Calculated properties

When the reaction MoCp(CO)2(NO)* + H* → Mo(CO)2(NO)* + CpH* on Mo(110) precovered with 11.4 H per nm² (slab cell with a surface area of 1.75 nm²) is calculated with rev-vdW-DF2 (remark: this method missed its lab check on clean surfaces' barriers; only an estimate, as no saddle converged; the clean surface's cell may differ in width; the clean surface's value is doubtful), the energy of the transition state less that on the clean surface, both relative to the gas is 2.62 eV. When Ru(PF$_3$)$_5$* → Ru(PF$_3$)$_4$* + PF$_3$* on Ru(0001) precovered with 7.5 O atoms/nm² (slab cell with a surface area of 1.59 nm²) is calculated with r2SCAN+rVV10//rev-vdW-DF2 (remark: the same calculation in rev-vdW-DF2 missed its lab check on clean surfaces' barriers; the clean surface's cell may differ in width; the clean surface's value is doubtful), the energy of the transition state less that on the clean surface, both relative to the gas is 0.57 eV. We ran rev-vdW-DF2 on the reaction Rh(acac)(CO)2* → Rh(CH3C(O)CHC(CH2)O)(CO)2* + H* on Rh(111) precovered with 10.2 O per nm² (1.57 nm² cell, acac: acetylacetonate) (remark: this method missed its lab check on clean surfaces' barriers; it binds differently on the clean surface) and found that its energy of the transition state less that on the clean surface, both relative to the gas is 3.36 eV. We ran rev-vdW-DF2 on the reaction IrF6* → IrF5* + F* on Ir(111) precovered with 7.8 Si per nm² (1.03 nm² cell) (remark: this method missed its lab check on clean surfaces' barriers; the surface itself rearranges; it binds differently on the clean surface; further bonds break past the saddle) and found that its energy of the transition state less that on the clean surface, both relative to the gas is -2.32 eV.